Calculated properties

According to r2SCANh, CaBe2As2 (P-3m1) has a net magnetic moment of 0.00 μB/atom.
At the HSEsol level, MoO3 (Pbcn) shows a net magnetic moment of 0.00 μB/atom.
According to r2SCAN, tetragonal GaRh2O6 (P42/mnm, no. 136) has a net magnetic moment of 0.00 μB/atom.
According to r2SCAN+rVV10, monoclinic Zn3In2F8 (C2/m, no. 12) has a net magnetic moment of 0.00 μB/atom.
According to r2SCAN, NH4Cu2Mg2Br7 (Pc) has a net magnetic moment of 0.00 μB/atom.
At the r2SCAN+rVV10 level, trigonal Cu2MgI4 (P-3m1, no. 164) shows a net magnetic moment of 0.00 μB/atom.
According to r2SCAN+rVV10, tetragonal CoZn3 (I4/mmm, no. 139) has a net magnetic moment of 0.00 μB/atom.
According to r2SCAN, ScGaS2 (R-3m) has a net magnetic moment of 0.00 μB/atom.